Task: estimate the hybrid DFT (HSE06) result for a (1 1 0)-oriented TiRuRhZn surface (F-43m) (10.6 Å thin film).
Answer: electronic density of states near the Fermi level (within about 0.2 eV) 0.355 states/eV per atom

Task: estimate the DFT (PBEsol) result for the (110) surface of Ti2Pd3 (Cmcm) (13.3 Å film).
Answer: electronic density of states near the Fermi level (within about 0.2 eV) 0.887 states/eV per atom

Q: What does DFT (PBEsol) give for a (10-10)-oriented MnCu4In surface (P63mc) (12.7 Å thin film)?
A: The electronic density of states near the Fermi level (within about 0.2 eV) is 0.411 states/eV per atom and the spin polarization P close to the Fermi level is -12.89 %.

Task: estimate the MS-PBEl result for CoGe2 (I4/mcm).
Answer: electronic density of states near the Fermi level (within about 0.2 eV) 0.406 states/eV per atom

Task: estimate the DFT (PBEsol) result for a (1 1 0)-oriented Hf3TaNi2 surface (Fmm2) (6.6 Å thin film).
Answer: electronic density of states near the Fermi level (within about 0.2 eV) 1.081 states/eV per atom

Task: estimate the WC result for the (110) surface of Ca3Zn2Ge4 (C2/m) (11.7 Å film).
Answer: electronic density of states near the Fermi level (within about 0.2 eV) 0.295 states/eV per atom

Q: What does hybrid DFT (HSE06) give for a (1 0 1)-oriented Sc3CuAl2 surface (P4/mmm) (15.3 Å thin film)?
A: The electronic density of states near the Fermi level (within about 0.2 eV) is 0.412 states/eV per atom.

Q: What does DFT (PBEsol) give for a (1 0 0)-oriented FrK2CrO4 surface (I-42m) (6.4 Å thin film)?
A: The electronic density of states near the Fermi level (within about 0.2 eV) is 0.627 states/eV per atom, the spin polarization P close to the Fermi level is 89.66 % and the maximum local spin moment is 0.651 μB.

Task: estimate the DFT (r2SCAN) result for a (1 0 0)-oriented MnNi2Cu surface (I4/mmm) (5.4 Å thin film).
Answer: electronic density of states near the Fermi level (within about 0.2 eV) 0.534 states/eV per atom, spin polarization P close to the Fermi level -38.86 % and maximum local spin moment 4.082 μB

Task: estimate the r2SCAN+SOC result for the (010) surface of V9W (P21/m) (6.3 Å film).
Answer: electronic density of states near the Fermi level (within about 0.2 eV) 1.422 states/eV per atom

Task: estimate the DFT (r2SCAN) result for a (1 0 1)-oriented W3B2 surface (P4/mbm) (7.0 Å thin film).
Answer: electronic density of states near the Fermi level (within about 0.2 eV) 0.545 states/eV per atom

Task: estimate the MS0 result for a (10-10)-oriented LiYbCu2P2 surface (P-3m1) (13.6 Å thin film).
Answer: electronic density of states near the Fermi level (within about 0.2 eV) 0.093 states/eV per atom

Q: What does DFT (r2SCAN) give for a (1 0 1)-oriented Zr4GeSi surface (P4/mcc) (4.1 Å thin film)?
A: The electronic density of states near the Fermi level (within about 0.2 eV) is 0.962 states/eV per atom.

Task: estimate the DFT (r2SCAN) result for a (10-10)-oriented PdAuSb2 surface (P-3m1) (14.7 Å thin film).
Answer: electronic density of states near the Fermi level (within about 0.2 eV) 0.443 states/eV per atom

Task: estimate the hybrid DFT (HSE06) result for a (1 0 0)-oriented BaMnP surface (P4/nmm) (5.7 Å thin film).
Answer: electronic density of states near the Fermi level (within about 0.2 eV) 0.421 states/eV per atom, spin polarization P close to the Fermi level -15.26 % and maximum local spin moment 3.508 μB

Task: estimate the DFT-LDA result for Ag4SbSe4 (C2/m) (remark: doubtful).
Answer: electronic density of states near the Fermi level (within about 0.2 eV) 0.294 states/eV per atom

Q: What does PBEsol+SOC give for a (1 0 0)-oriented Co2Pt5Ni3 surface (C2/m) (4.1 Å thin film)?
A: The electronic density of states near the Fermi level (within about 0.2 eV) is 1.517 states/eV per atom, the maximum local spin moment is 2.027 μB and the largest magnitude of the atomic orbital moment μ_L is 0.186 μB.

Task: estimate the DFT (r2SCAN) result for MgNbPt2 (P4/mmm).
Answer: electronic density of states near the Fermi level (within about 0.2 eV) 0.371 states/eV per atom

Task: estimate the DFT (r2SCAN) result for the (10-10) surface of Sc3Rh4Zn (R-3m) (3.8 Å film).
Answer: electronic density of states near the Fermi level (within about 0.2 eV) 0.514 states/eV per atom

Task: estimate the BEEF-vdW result for a (1 1 0)-oriented ScNi2Ga surface (Fm-3m) (6.3 Å thin film).
Answer: electronic density of states near the Fermi level (within about 0.2 eV) 0.722 states/eV per atom

Task: estimate the DFT (r2SCAN) result for a (0 1 0)-oriented Y2Cr2C3 surface (C2/m) (5.0 Å thin film).
Answer: electronic density of states near the Fermi level (within about 0.2 eV) 0.417 states/eV per atom

Task: estimate the hybrid DFT (HSE06) result for a (110) surface slab of Sr5MgIn4 (ca. 9 Å thick).
Answer: electronic density of states near the Fermi level (within about 0.2 eV) 0.663 states/eV per atom

Task: estimate the HSEsol+SOC result for a (1 1 0)-oriented AuInSn surface (F-43m) (7.0 Å thin film).
Answer: electronic density of states near the Fermi level (within about 0.2 eV) 0.511 states/eV per atom

Task: estimate the DFT (PBEsol) result for TiTa2Ge6 (C222).
Answer: electronic density of states near the Fermi level (within about 0.2 eV) 0.290 states/eV per atom, modulus of rigidity (Hill average) 115.6 GPa, Young's modulus E in the Hill approximation 277.8 GPa, Poisson's ratio (Hill) 0.201, polycrystalline longitudinal elastic wave velocity v_l 5.568 km/s and polycrystalline transverse sound velocity 3.406 km/s